Crystal	Space group	Case	Functional	Remark	Principal ¹⁷O hyperfine value (smallest in size) [MHz]	Principal ¹⁷O hyperfine value (middle in size) [MHz]	Principal ¹⁷O hyperfine value (largest in size) [MHz]	Core-polarization part of the isotropic ¹⁷O hyperfine coupling [MHz]
α-aluminum oxide	-	complex formed by a missing O atom and Al-site Ca, charge 0, spin 1/2, about C1 symmetry, nucleus: O with 4 Al at 1.85 to 1.98 Å, 1.96 Å from the atom with the most spin	HSE06	-	-41.3	-41.5	-62.3	4.79
quartz (silicon dioxide)	P3_221	complex formed by F in an interstitial position and O-site S, charge 0, spin 1/2, about C1 symmetry, nucleus: O with 2 Si at 1.61 to 1.62 Å, 2.89 Å from the atom with the most spin	HSE06	-	-4.28	-4.31	-20.5	4.13
HfZrO4	Pc	La on Hf's site next to a vacancy of O, polar orthorhombic phase, Hf and Zr in alternate (001) planes, charge -2, spin 1/2, on the O site with 2 Hf and 1 Zr at a mean 2.11 Å, about C1 symmetry, nucleus: O with 2 Hf at 2.12 to 2.23 Å and 2 Zr at 2.17 to 2.19 Å, 2.19 Å from the atom with the most spin	HSE06	-	-1.22	-1.48	-14.8	2.91
monoclinic zirconium dioxide	P2_1/c	complex formed by H in an interstitial position and Zr-site Y, charge -1, spin 1/2, about C1 symmetry, nucleus: O with 4 Zr at 2.15 to 2.26 Å, 3.87 Å from the atom with the most spin	HSE06	this charge is never the stable one	1.84	2.08	-6.50	1.76